First-principles data

MnZnTe2 [P-3m1], (10-10) surface, 3.6 Å film by LDA → density of states within about 0.2 eV of the Fermi level 0.503 states/eV per atom, spin polarisation near the Fermi level 15.16 %, largest spin moment on one atom 4.289 μB
Fe2SSe [P4mm], sheet, 1 layer by PET-OMat-S (machine-learned potential) (remark: doubtful: it includes the strain energy of another functional's geometry) → energy of formation -0.40 eV/atom
C3Ge3Si4Sn2 [Pmm2, #25], neutral point defect C_{Sn}, 24-atom cell, chemical potentials of the pure elements by PET-OMat-S (machine-learned potential) → defect formation energy 3.55 eV
SnHfO4 [Cmmm], (100) surface, 13.5 Å film by MACE-MPA-0 (machine-learned potential) → surface energy 0.87 J/m2
ordered Cd0.5Zn0.5Te (11-20) [P3m1, #156], 6.7 Å slab by HSE06 → computed smallest direct gap 2.688 eV
β-lead monoxide [Pbcm, #57], nanosheet, 1-layer by PBE+D3(BJ) → energy of formation -1.05 eV/atom
ZrSiC2 [P3m1], neutral Zr vacancy (site 2 of 3), 36-atom cell by PBE → mean outward shift of the defect site's first shell of neighbours 0.103 Å, largest shift of a host atom 0.224 Å
Al3NO3 [R-3m, #166], point defect C_{N}, 1 of 4 replaced by HSE06 → computed widest gap near the Fermi level 2.714 eV, computed gap between filled and empty levels 0.000 eV, net spin moment of the cell 1 μB, largest spin moment on one atom 0.397 μB
Ge2Si4W3 (010) [Fmm2, #42], 20.6 Å slab by PBE → work function 4.29 eV
CHfN3Zr3 [R3m, #160], neutral point defect Hf_{Zr} (site 3 of 3), 32-atom cell, chemical potentials of the pure elements by r²SCAN → defect formation energy -0.10 eV
AgTi2 (001) [I4/mmm, #139], 12.1 Å slab by PBE → mean distance to the nearest neighbour 2.858 Å, distance between the film's outermost nuclei 9.993 Å, shortest distance between two atoms 2.794 Å
Ru5Ir [R32], neutral Ir vacancy, 24-atom cell by PBEsol → density of states within about 0.4 eV of the Fermi level 0.908 states/eV per atom
hexagonal tungsten carbide, neutral point defect V_{W}, biaxially strained by +0.5% in the (0001) plane, cell of 36 atoms by PBE → density of states within about 0.4 eV of the Fermi level 0.263 states/eV per atom
WMoSe3Te [P3m1], neutral W-on-Te antisite, 24-atom cell by HSE06 → computed widest gap near the Fermi level 0.422 eV, computed gap between filled and empty levels 0.178 eV
Ge2S3Se3Sn4 [P2/m, #10] by PBEsol → mean distance from Ge to its 6 nearest neighbours 2.768 Å
AuNi2Sn (110) [Fm-3m, #225], 4.4 Å slab by PBE → work function 4.58 eV